{"formula": "hexagonal tungsten monocarbide (WC)", "sg": "P-6m2, no. 187", "case": "self-supporting film (orientation (11-20), thickness 1.17 nm), thickness 8 ML, temperature 300 K, current direction [1-100]", "xc": "PBEsol + non-self-consistent spin-orbit coupling on rescaled r²SCAN geometries", "remark": "not checked against measurements; functionals differ widely on its moments", "conductance per unit width in the ballistic limit [G₀/nm]": 4.36, "ballistic conductance per unit cross-sectional area [×10¹⁵ S/m²]": 0.291, "(G_bal/A)/(G_bal/A)_bulk": 0.977, "bulk-normalized conductivity (CRTA, same τ as bulk)": 0.628}
{"formula": "gas-phase dissociative ionization e⁻ + SnCl4(thf) → SnCl3(thf)⁺ + Cl + 2 e⁻", "case": "thf: tetrahydrofuran", "xc": "ωB97M-V//ωB97X-D3(BJ)", "remark": "not checked against measurements", "thermochemical threshold at 0 K [eV]": 10.20}
{"formula": "amorphous In-Zn-O with In:Zn = 1:5", "case": "O atom (bonded to 1 In and 3 Zn; 3.15 Å from the defect) at an O vacancy holding one H (charge +1; as H on metal; the missing O was bonded to 4 Zn; nearest metals Zn at 1.8 Å, Zn at 1.8 Å, Zn at 2.4 Å, Zn at 2.9 Å and Zn at 3.1 Å)", "xc": "HSE06 on r²SCAN geometries", "remark": "such values missed their lab check; a learned potential made the glass", "C_Q(¹⁷O) [MHz]": -2.27}
{"formula": "reaction [Y(H2O)8]³⁺ + NO3⁻ ⇌ [Y(NO3)(H2O)7]²⁺ + H2O in aqueous solution", "case": "ligand, in any protonation state: nitrate", "xc": "ωB97M-V/SMD//B3LYP-D4 with no outer waters", "remark": "this method missed its lab check; the method's mean absolute error on like measurements is 8.1 log units", "log10 K_assoc at T = 25 °C": 2.0, "standard reaction Gibbs energy at 25 °C [kJ/mol]": -11.3}